DFT results

| crystal | method | remark | valence band offset (film relative to the substrate) [eV] | conduction band offset (film relative to the substrate) [eV] |
|---|---|---|---|---|
| Pm-3m KMgF3(110) on I-42d CuGaSe2(110) | r²SCAN+rVV10 with HSE06 band edges | - | -6.12 | 2.31 |
| orthorhombic LiC(011)/cubic BaTe(100) heterostructure | r²SCAN+rVV10 with HSE06 band edges | - | -2.07 | 0.528 |
| Fm-3m RbI(100) on Pm-3m BaSnO3(100) | r²SCAN+rVV10 with HSE06 band edges | - | 0.610 | 2.63 |
| cubic SrO(100)/tetragonal AlInP2(001) [zincblende (100)] heterostructure | r²SCAN+rVV10 with HSE06 band edges | - | -1.80 | 0.787 |
| orthorhombic AlGaN2(010) [wurtzite (10-10)]/orthorhombic Sr3As4(010) heterostructure, fit 2 | r²SCAN+rVV10 with HSE06 band edges | - | -1.50 | 1.75 |
| I-42d CuInS2(101) on Pnnm RuAs2(010), fit 2 | r²SCAN+rVV10 with HSE06 band edges | - | 0.211 | 0.401 |
| I4/mmm XeF2(101) on F-43m InP(110) | r²SCAN+rVV10 with HSE06 band edges | - | -1.92 | 0.573 |
| cubic IrP3(110)/tetragonal CuInS2(110) heterostructure | r²SCAN+rVV10 with HSE06 band edges | - | 1.17 | 0.679 |
| Fd-3m CoCr2O4(110) on Pnma CaZrO3(001) | r²SCAN+rVV10 with HSE06 band edges | - | 1.75 | -0.0303 |
| tetragonal Sm2O2Te(101)/hexagonal MoTe2(0001) heterostructure | r²SCAN+rVV10 with HSE06 band edges | 4f levels left out | 0.711 | 1.53 |
| cubic SiGe(110)/cubic AlAs(110) heterostructure | r²SCAN+rVV10 with HSE06 band edges | - | 0.952 | -0.0200 |
| cubic SrN2O6(100)/anticotunnite Cs2S(001) heterostructure, fit 2 | r²SCAN+rVV10 with HSE06 band edges | - | -4.35 | -1.79 |